{"compound": "orthorhombic SiGe7", "space_group": "#38", "system": "uniaxial strain ε = -1% along [010]", "method": "PBE", "volume [Å³ per atom]": 23}
{"compound": "K2MnCoF6", "space_group": "P4/mmm", "system": "+2.4% uniaxial strain along [100], other dimensions held", "method": "LDA", "remark": "not the ground state", "density of states within about 0.2 eV of the Fermi level [states/eV per atom]": 0.571, "spin polarisation near the Fermi level [%]": -71.99, "largest spin moment on one atom [μB]": 4.435}